Calculated properties

compound; theory; remark; spacing [Å]
Rh(001) on CaO(001) (rock salt structure); r2SCAN+rVV10; -; 2.46
NiAl(110) on TiC(110) (rock salt structure); r2SCAN+rVV10; -; 1.62
ruthenium (0001)/lithium fluoride (110) (rock salt type); r2SCAN+rVV10; -; 2.48
iridium (001)/SrO-ended strontium titanate (001) (cubic perovskite type); r2SCAN+rVV10; the interface didn't stay intact; 2.26
ruthenium (0001)/calcium titanate (001) (orthorhombic perovskite type); r2SCAN+rVV10; -; 1.62
Al(001) on N-ended TaN(10−12) (tungsten carbide structure); r2SCAN+rVV10; -; 1.11
Fe(110) on BaF2(111) (fluorite structure); r2SCAN+rVV10; -; 2.27
gold (111)/gallium nitride (101̄0) (wurtzite type); r2SCAN+rVV10; -; 2.24
Ta(110) on MoSi-ended Mo3Si(001) (A15 structure); r2SCAN+rVV10; -; 2.08
cadmium (0001)/zirconia (101) (tetragonal zirconia structure); r2SCAN+rVV10; -; 2.71
iridium (111)/tantalum(V) nitride (110) (pseudobrookite type); r2SCAN+rVV10; -; 1.76
tungsten (110)/cobalt disilicide (111) (fluorite type); r2SCAN+rVV10; -; 1.96
Pb(001) on HfO2(210) (polar orthorhombic hafnia structure); r2SCAN+rVV10; -; 2.13
antimony (0001)/zirconia (001) (tetragonal zirconia structure); r2SCAN+rVV10; -; 2.59
gold (111)/boron phosphide (110) (zinc blende type); r2SCAN+rVV10; -; 2.18
osmium (0001)/lanthanum aluminate (101̄0) (rhombohedral perovskite type); r2SCAN+rVV10; -; 2.01